LDA run on Cd₅Hg₂Te₇ (R3m) (remark: doubtful: the gap is so narrow that the bands may be crossed or inverted) finished: computed minimum direct energy gap = 0.039 eV
LDA run on In₂GaAlO₆ (Cm) finished: computed minimum direct energy gap = 1.923 eV
HSE06 run on Ti6Ga2O (Fm-3m) finished: computed minimum direct energy gap = 0.475 eV, GH = 73.21 GPa, polycrystalline Young's modulus (Hill) = 189.1 GPa, elastic constant C11 = 205.1 GPa, elastic constant C12 = 124.3 GPa, elastic constant C44 = 109.0 GPa
MS1 run on Cu₂HgTiS₄ (I-42m), +2.25% uniaxial strain along [100], other dimensions held finished: computed minimum direct energy gap = 0.520 eV
r2SCAN run on KMg₄PAs₂ (P4/mmm), at 2 GPa finished: computed minimum direct energy gap = 1.511 eV
mTASK run on Ca2Si3O8 (C2/m) finished: computed minimum direct energy gap = 7.826 eV
GW (G₀W₀@HSE06) run on monoclinic ferrocene (C₁₀H₁₀Fe), at 1 GPa finished: computed minimum direct energy gap = 5.414 eV
HSE06 run on HgZn4S2Te3 (Cm), -0.75% biaxial strain in the (001) plane finished: computed minimum direct energy gap = 1.484 eV, strain energy per atom = 0.883 meV/atom, average in-plane stress (tensile positive) = -0.636 GPa
vdW-DF-C09 run on C₇H₆N₄S (P-1) finished: computed minimum direct energy gap = 2.076 eV
OFR2 run on InSbSSe₂ (P3m1), +1% uniaxial strain along [11-20], other dimensions held finished: computed minimum direct energy gap = 0.567 eV
HSE06+D3(BJ) run on C₁₆H₁₁ClO (P1), +1.5% uniaxial strain along [010] finished: computed minimum direct energy gap = 3.080 eV, hole effective mass mh* harmonically averaged over directions = 2.866 m₀
HSE06 run on K2Li2HfS4 (C2/m), on the lattice of K2Li2HfSe4 finished: computed minimum direct energy gap = 2.700 eV, GH = 13.77 GPa, polycrystalline Young's modulus (Hill) = 33.30 GPa, isotropic Poisson ratio (VRH) = 0.209, longitudinal sound speed in the polycrystalline material = 3.520 km s⁻¹, transverse elastic wave velocity in the polycrystal = 2.135 km s⁻¹
vdW-DF3-opt1 run on Na₄AlGaF₁₀ (C2/m), +5.4% shear strain between [100] and [010] finished: computed minimum direct energy gap = 5.833 eV
HSE06 run on Ag₂Zn₂AlGaSe₆ (P1), -3% uniaxial strain along [010] finished: computed minimum direct energy gap = 1.379 eV, hole effective mass mh* harmonically averaged over directions = 0.798 m₀, strain energy per atom = 4.371 meV/atom, uniaxial stress (tension positive) = -1.855 GPa
r2SCANh run on LiNbFeSn (F-43m) finished: computed minimum direct energy gap = 1.933 eV
PBEsol run on WZ AlAs, -2% uniaxial strain along [0001] finished: computed minimum direct energy gap = 1.484 eV; vs experimental value: unstrained AlAs (F-43m): smallest direct gap 3.13 eV (Gamma-Gamma)